First-principles data

At the SG4 level, FrPbSb(010) surface (space group #12) (9.2 Å slab) shows a work function of 2.8 eV.